DFT results

r2SCAN+rVV10 gives Ag3TaSe2S2 (Cmm2, no. 35) a vibrational free energy (50 K) of 28 meV/atom, a vibrational free energy (100 K) of 21 meV/atom, a vibrational free energy (200 K) of -4 meV/atom, a vibrational free energy (298 K) of -41 meV/atom, a vibrational free energy (600 K) of -194 meV/atom and a vibrational free energy (1000 K) of -457 meV/atom.
r²SCAN predicts that takedaite (calcium orthoborate) has a vibrational free energy (50 K) of 89 meV/atom, a vibrational free energy (100 K) of 88 meV/atom, a vibrational free energy (200 K) of 80 meV/atom, a vibrational free energy (298 K) of 66 meV/atom, a vibrational free energy (600 K) of -9 meV/atom and a vibrational free energy (1000 K) of -161 meV/atom.
r2SCAN+rVV10 gives InAlSb2 (P-4m2, no. 115) a vibrational free energy (50 K) of 28 meV/atom, a vibrational free energy (100 K) of 22 meV/atom, a vibrational free energy (200 K) of -1 meV/atom, a vibrational free energy (298 K) of -35 meV/atom, a vibrational free energy (600 K) of -183 meV/atom and a vibrational free energy (1000 K) of -438 meV/atom.
r²SCAN predicts that HoPdBi (F-43m) has a vibrational free energy (50 K) of 19 meV/atom, a vibrational free energy (100 K) of 12 meV/atom, a vibrational free energy (200 K) of -16 meV/atom, a vibrational free energy (298 K) of -55 meV/atom, a vibrational free energy (600 K) of -221 meV/atom and a vibrational free energy (1000 K) of -500 meV/atom.
r2SCAN+rVV10 predicts that Au(AsF6)2 (P-1) has a vibrational free energy (50 K) of 61 meV/atom, a vibrational free energy (100 K) of 58 meV/atom, a vibrational free energy (200 K) of 45 meV/atom, a vibrational free energy (298 K) of 24 meV/atom, a vibrational free energy (600 K) of -77 meV/atom and a vibrational free energy (1000 K) of -267 meV/atom.
r²SCAN predicts that Cu2CdGeSe2S2 (C2, no. 5) has a vibrational free energy (50 K) of 31 meV/atom, a vibrational free energy (100 K) of 26 meV/atom, a vibrational free energy (200 K) of 5 meV/atom, a vibrational free energy (298 K) of -27 meV/atom, a vibrational free energy (600 K) of -167 meV/atom and a vibrational free energy (1000 K) of -411 meV/atom.
r2SCAN+rVV10 predicts that BaLaCuTe3 (Pnma, no. 62) has a vibrational free energy (50 K) of 16 meV/atom, a vibrational free energy (100 K) of 8 meV/atom, a vibrational free energy (200 K) of -22 meV/atom, a vibrational free energy (298 K) of -65 meV/atom, a vibrational free energy (600 K) of -241 meV/atom and a vibrational free energy (1000 K) of -534 meV/atom.
r2SCAN+U predicts that La438 (La4Ni3O8) (I4/mmm, no. 139) has a vibrational free energy (50 K) of 49 meV/atom, a vibrational free energy (100 K) of 47 meV/atom, a vibrational free energy (200 K) of 34 meV/atom, a vibrational free energy (298 K) of 13 meV/atom, a vibrational free energy (600 K) of -93 meV/atom and a vibrational free energy (1000 K) of -290 meV/atom.
r2SCAN+rVV10 predicts that Cs2ZnCl4 (Pnma) has a vibrational free energy (50 K) of 20 meV/atom, a vibrational free energy (100 K) of 12 meV/atom, a vibrational free energy (200 K) of -19 meV/atom, a vibrational free energy (298 K) of -61 meV/atom, a vibrational free energy (600 K) of -234 meV/atom and a vibrational free energy (1000 K) of -523 meV/atom.
r²SCAN gives K2PbP4O12 (I-4) a vibrational free energy (50 K) of 87 meV/atom, a vibrational free energy (100 K) of 84 meV/atom, a vibrational free energy (200 K) of 73 meV/atom, a vibrational free energy (298 K) of 55 meV/atom, a vibrational free energy (600 K) of -32 meV/atom and a vibrational free energy (1000 K) of -199 meV/atom.
r²SCAN gives CaZr(AsO4)2 (I-4m2) a vibrational free energy (50 K) of 75 meV/atom, a vibrational free energy (100 K) of 74 meV/atom, a vibrational free energy (200 K) of 66 meV/atom, a vibrational free energy (298 K) of 51 meV/atom, a vibrational free energy (600 K) of -29 meV/atom and a vibrational free energy (1000 K) of -190 meV/atom.
r²SCAN gives SnB4S7 (Pmn21, no. 31) a vibrational free energy (50 K) of 71 meV/atom, a vibrational free energy (100 K) of 70 meV/atom, a vibrational free energy (200 K) of 61 meV/atom, a vibrational free energy (298 K) of 46 meV/atom, a vibrational free energy (600 K) of -37 meV/atom and a vibrational free energy (1000 K) of -201 meV/atom.